DFT results

N on Ga's site in wurtzite GaN [P63mc] (charge -1, spin 1/2, about Cs symmetry, nucleus: Ga with 4 N at 1.91 to 1.98 Å, 3.0 Å from the atom with the most spin, mean of 2 alike) was studied in HSE06, where its ⁶⁹Ga quadrupole coupling constant equals 15.3 MHz, its asymmetry of the EFG tensor equals 0.70, its site spin magnetisation (Voronoi-cell integration) equals 0.011 electrons, its integrated s spin density inside the atomic PAW sphere equals 0.003 electrons, its p-projected spin magnetization within the atom's PAW sphere equals 0.006 electrons and its atomic d spin population ρd (PAW sphere) equals 0.002 electrons.
A substitutional N impurity at the O site (NO) in beta-gallium(III) oxide (charge 0, spin 1/2, on the O site with 3 Ga at a mean 1.87 Å, about Cs symmetry, nucleus: Ga with 3 O at 1.84 to 1.87 Å and 1 N at 1.88 Å, 1.88 Å from the atom with the most spin, mean of 2 alike) was studied in HSE06, where its ⁶⁹Ga quadrupole coupling constant equals 15.9 MHz, its asymmetry of the EFG tensor equals 0.52, its site spin magnetisation (Voronoi-cell integration) equals -0.001 electrons, its integrated s spin density inside the atomic PAW sphere equals -0.007 electrons, its p-projected spin magnetization within the atom's PAW sphere equals -0.009 electrons and its atomic d spin population ρd (PAW sphere) equals 0.009 electrons.
F in an interstitial position (F_i) in monoclinic IGZO [P2/m] (Ga and Zn ordered in rows, charge +2, spin 3/2, about Cs symmetry, nucleus: Ga with 5 O at 1.89 to 2.10 Å, 1.9 Å from the atom with the most spin) was studied in r²SCAN on HSE06 geometries, where its ⁶⁹Ga quadrupole coupling constant equals 9.00 MHz and its site spin magnetisation (Voronoi-cell integration) equals -0.011 electrons.